Computed values

HfO2 (Pca21), Sc on Hf's site next to interstitial H, charge -2, C1 symmetry, atom: the defect's H, with 2 Hf and 5 O as neighbours by r²SCAN → single-atom (Einstein) wavenumber (stiffest axis, with all other atoms held) 1554 cm-1, single-atom (Einstein) wavenumber (middle axis, with all other atoms held) 1352 cm-1, single-atom (Einstein) wavenumber (softest axis, with all other atoms held) 1064 cm-1
h-BN (P63/mmc), C on N's site next to a vacancy of N, at the measured lattice, charge +1, spin 1/2, about Cs symmetry, nucleus: N with 3 B at 1.41 to 1.47 Å, 2.48 Å from the atom with the most spin by r2SCAN on HSE06 geometries → quadrupole coupling eQVzz/h of ¹⁴N -0.80 MHz, net spin on the atom (in its Voronoi cell) 0.048 electrons
HfSiO4 (I41/amd), Cu on Hf's site by r²SCAN (remark: the spin is unsure) → local moment on the Cu atom (charge -1, in its PAW sphere) 0.98 μB, local moment on the Cu atom (charge -2, in its PAW sphere) 0.77 μB
bare Cu(111), surface Cu atom (bonded to 9 Cu, and to C of the adsorbate; 0.1 Å above the adsorbate-free surface's top heavy atom; one of 3 alike) beside the adsorbed product of the step InMe3 → InMe2* + Me*, coverage 1.14 per nm² by r2SCAN+rVV10 (remark: the product may have lower forms) → shortest bond length Cu-Cu 2.49 Å, longest bond length Cu-Cu 2.55 Å, bond length Cu-C (to the adsorbate) 2.21 Å